Calculated properties

Q: What does r2SCAN give for ZnHfN2 (P3m1, #156)?
A: The enthalpy of formation is -1.2 eV atom⁻¹.